When BaPbNb2N2O4 (space group I4mm) is calculated with LAK (remark: doubtful: it includes the strain energy of another functional's geometry), the ΔH_mix relative to PbNbNO2 (I4cm) and BaNbNO2 (I4cm) is -4.602 meV per atom.